Calculated properties

Within HSE06+D3, platinum titanium fluoride (PtTiF7) [Ama2, no. 40] is found to have a formation energy from the elements of -2.42 eV per atom.
Within r2SCAN+rVV10, tin tantalum oxide (SnTaO4) [Pnna, no. 52] is found to have a formation energy from the elements of -2.56 eV per atom.
Within r²SCAN, Li2MgCdHfO5 [C2, no. 5] is found to have a formation energy from the elements of -2.59 eV per atom.
Within r2SCAN+U, PbNi2TiO6 [R3] is found to have a formation energy from the elements of -1.78 eV per atom.
dysprosium chromium oxide (DyCrO3) [Pnma, no. 62] was studied in r2SCAN+U, where its formation energy from the elements equals -3.26 eV per atom.
gold niobium selenide (AuNbSe4) [P-1, no. 2] was studied in r2SCAN+rVV10, where its formation energy from the elements equals -0.46 eV per atom.
Within r²SCAN, Ba4CoS5 [Pnma] is found to have a formation energy from the elements of -1.99 eV per atom.
GeMoO4 [P2/c, no. 13] was studied in r²SCAN, where its formation energy from the elements equals -1.90 eV per atom.
ScHf(CN2)2N [C2, no. 5] was studied in r2SCAN+rVV10, where its formation energy from the elements equals -1.03 eV per atom.
the U-Nb compound U2Nb [P6/mmm, no. 191] (spin-restricted) was studied in r²SCAN, where its formation energy from the elements equals 0.02 eV per atom.
praseodymium zinc manganese nitride (PrZn3MnN4) [P21/m, no. 11] was studied in r²SCAN, where its formation energy from the elements equals -0.46 eV per atom.
BaAuGaSe3 [P4/mcc] was studied in r²SCAN, where its formation energy from the elements equals -1.15 eV per atom.
Within r²SCAN, Li3Be2(PO4)F4 [C2, no. 5] (spin-restricted) is found to have a formation energy from the elements of -2.98 eV per atom.
silver zinc oxide (Ag3ZnO2) [P63/mmc, no. 194] was studied in r²SCAN, where its formation energy from the elements equals -0.48 eV per atom.
Within r2SCAN+U, Fe3MoO6 [R-3] is found to have a formation energy from the elements of -1.75 eV per atom.
Within r²SCAN, W4Zn3 [P21/m] is found to have a formation energy from the elements of 0.02 eV per atom.